Computed values

monoclinic ScCuKCl₆ (C2); r2SCAN+rVV10; formation energy: -1.89 eV/atom
orthorhombic PbRb₂CsBr₅ (Immm); r2SCAN+rVV10; energy above the hull (EAH): 55 meV/atom; atomisation energy per atom: 3.10 eV/atom; mass density: 3.98 g/cm³; formation energy E_f calculated with spin–orbit coupling (SOC): -1.628 eV/atom
C12H22B12Cl12N4 (P-1); DFT-HSE06; calculated band gap E_g: 4.70 eV
Rb2KAlCl6 (Fm-3m); DFT-HSE06; calculated direct band gap: 6.19 eV; calculated band gap with SOC: 6.16 eV